First-principles data

Calculations on ordered In0.75Ga0.125Al0.125N in No. 156 with HSE06@PBE yield a calculated lowest direct band-gap energy E_dir of 1.417 eV.